DFT results

## LiNbO3-type ZnSnO3 (R3c)
hybrid DFT (HSE06) results
HSE06 maximum zone-center phonon frequency without the non-analytical term correction: 716 1/cm
integrated molar absorption coefficient of the strongest IR line at the HSE06 level: 1379 km/mol per formula unit
HSE06 total integrated infrared absorption intensity per unit volume: 62.18 km/mol per Å³
HSE06 IR intensity ratio I_max/ΣI: 40 %
ν (strongest IR line, HSE06): 413 1/cm

## PdNa₆F₈ (Fm3̄m)
hybrid DFT (HSE06) results
HSE06 maximum zone-center phonon frequency without the non-analytical term correction: 411 1/cm
integrated molar absorption coefficient of the strongest IR line at the HSE06 level: 1206 km/mol per formula unit
HSE06 total integrated infrared absorption intensity per unit volume: 11.05 km/mol per Å³
HSE06 IR intensity ratio I_max/ΣI: 54 %
ν (strongest IR line, HSE06): 233 1/cm

## laihunite (Fe₃Si₂O₈)
hybrid DFT (HSE06) results
HSE06 maximum zone-center phonon frequency without the non-analytical term correction: 1042 1/cm

## Bi₂Mg₂Ba (P3̄m1)
hybrid DFT (HSE06) results
HSE06 maximum zone-center phonon frequency without the non-analytical term correction: 229 1/cm
absolute Raman efficiency of the dominant line above 50 cm⁻¹ at the HSE06 level: 1840.4 10⁻⁹ per cm and steradian
sum of HSE06 scattering efficiencies of all Raman peaks above 50 cm⁻¹ excluding longitudinal optical phonons: 4568.8 10⁻⁹ per cm and steradian
fraction of the total integrated Raman intensity in the strongest peak (HSE06): 40 %

## Rh₂MnO₄ (Fd3̄m)
hybrid DFT (HSE06) results
HSE06 maximum zone-center phonon frequency without the non-analytical term correction: 632 1/cm
integrated molar absorption coefficient of the strongest IR line at the HSE06 level: 2534 km/mol per formula unit
HSE06 total integrated infrared absorption intensity per unit volume: 47.46 km/mol per Å³
HSE06 IR intensity ratio I_max/ΣI: 67 %
ν (strongest IR line, HSE06): 529 1/cm

## SrMgCr(PO4)2 (P-1)
hybrid DFT (HSE06) results
HSE06 maximum zone-center phonon frequency without the non-analytical term correction: 1171 1/cm
integrated molar absorption coefficient of the strongest IR line at the HSE06 level: 976 km/mol per formula unit
HSE06 total integrated infrared absorption intensity per unit volume: 52.70 km/mol per Å³
HSE06 IR intensity ratio I_max/ΣI: 12 %

## cotunnite-type CaH2 (Pnma)
hybrid DFT (HSE06) results
HSE06 maximum zone-center phonon frequency without the non-analytical term correction: 1159 1/cm
absolute Raman efficiency of the dominant line above 50 cm⁻¹ at the HSE06 level: 130.9 10⁻⁹ per cm and steradian
sum of HSE06 scattering efficiencies of all Raman peaks above 50 cm⁻¹ excluding longitudinal optical phonons: 244.0 10⁻⁹ per cm and steradian
fraction of the total integrated Raman intensity in the strongest peak (HSE06): 54 %
HSE06 Raman shift of the most intense line: 769 1/cm

## Al₂Cu₂TeSe₃ (C2)
hybrid DFT (HSE06) results
HSE06 maximum zone-center phonon frequency without the non-analytical term correction: 363 1/cm
Raman scattering efficiency of the strongest peak in the 150–450 cm⁻¹ range (HSE06): 615.9 10⁻⁹ per cm and steradian
HSE06 Raman efficiency summed over all non-longitudinal modes between 150 and 450 cm⁻¹: 1956.4 10⁻⁹ per cm and steradian
HSE06 peak area of the strongest Raman mode in the 150–450 cm⁻¹ region, normalized to the area of the entire spectrum: 28 %

## CdSe (P6222)
HSE06+D3 results
HSE06 maximum zone-center phonon frequency without the non-analytical term correction: 214 1/cm

## SrLaO₄ (Cm)
hybrid DFT (HSE06) results
HSE06 maximum zone-center phonon frequency without the non-analytical term correction: 1276 1/cm
integrated molar absorption coefficient of the strongest IR line at the HSE06 level: 706 km/mol per formula unit
HSE06 total integrated infrared absorption intensity per unit volume: 28.00 km/mol per Å³
HSE06 IR intensity ratio I_max/ΣI: 25 %
ν (strongest IR line, HSE06): 333 1/cm

## Ir₂SrO₆ (P3̄1m)
hybrid DFT (HSE06) results
HSE06 maximum zone-center phonon frequency without the non-analytical term correction: 700 1/cm
integrated molar absorption coefficient of the strongest IR line at the HSE06 level: 4708 km/mol per formula unit
HSE06 total integrated infrared absorption intensity per unit volume: 53.51 km/mol per Å³
HSE06 IR intensity ratio I_max/ΣI: 70 %
ν (strongest IR line, HSE06): 544 1/cm

## Au₂BaSiSe₄ (I222)
hybrid DFT (HSE06) results
HSE06 maximum zone-center phonon frequency without the non-analytical term correction: 421 1/cm
Raman scattering efficiency of the strongest peak in the 150–450 cm⁻¹ range (HSE06): 1433.5 10⁻⁹ per cm and steradian
HSE06 Raman efficiency summed over all non-longitudinal modes between 150 and 450 cm⁻¹: 2576.6 10⁻⁹ per cm and steradian
HSE06 peak area of the strongest Raman mode in the 150–450 cm⁻¹ region, normalized to the area of the entire spectrum: 41 %
HSE06 frequency of the most intense Raman mode in the 150–450 cm⁻¹ range: 193 1/cm

## CuTi₂O₁₀P₂ (P2₁/c)
hybrid DFT (HSE06) results
HSE06 maximum zone-center phonon frequency without the non-analytical term correction: 1180 1/cm
integrated molar absorption coefficient of the strongest IR line at the HSE06 level: 3723 km/mol per formula unit
HSE06 total integrated infrared absorption intensity per unit volume: 110.11 km/mol per Å³
HSE06 IR intensity ratio I_max/ΣI: 19 %

## Cd3V2O8 (Cmce)
hybrid DFT (HSE06) results
HSE06 maximum zone-center phonon frequency without the non-analytical term correction: 914 1/cm
absolute Raman efficiency of the dominant line above 50 cm⁻¹ at the HSE06 level: 233.6 10⁻⁹ per cm and steradian
sum of HSE06 scattering efficiencies of all Raman peaks above 50 cm⁻¹ excluding longitudinal optical phonons: 734.9 10⁻⁹ per cm and steradian
fraction of the total integrated Raman intensity in the strongest peak (HSE06): 32 %
HSE06 Raman shift of the most intense line: 891 1/cm

## TiNiF₆ (R3̄)
hybrid DFT (HSE06) results
remark: relaxed again to a volume 11% larger than its try's
HSE06 maximum zone-center phonon frequency without the non-analytical term correction: 683 1/cm
absolute Raman efficiency of the dominant line above 50 cm⁻¹ at the HSE06 level: 81.1 10⁻⁹ per cm and steradian
sum of HSE06 scattering efficiencies of all Raman peaks above 50 cm⁻¹ excluding longitudinal optical phonons: 116.2 10⁻⁹ per cm and steradian
fraction of the total integrated Raman intensity in the strongest peak (HSE06): 70 %
HSE06 Raman shift of the most intense line: 683 1/cm

## Li4NCl (R-3m)
hybrid DFT (HSE06) results
HSE06 maximum zone-center phonon frequency without the non-analytical term correction: 633 1/cm
absolute Raman efficiency of the dominant line above 50 cm⁻¹ at the HSE06 level: 155.2 10⁻⁹ per cm and steradian
sum of HSE06 scattering efficiencies of all Raman peaks above 50 cm⁻¹ excluding longitudinal optical phonons: 402.7 10⁻⁹ per cm and steradian
fraction of the total integrated Raman intensity in the strongest peak (HSE06): 39 %